{"formula": "orthorhombic MgAgLuB6", "sg": "Amm2", "xc": "revPBE", "remark": "doubtful: it includes the strain energy of another functional's geometry", "mixing enthalpy with respect to Cmmm Mg2LuB6 and Cmmm Ag2LuB6 [meV per atom]": 2.358}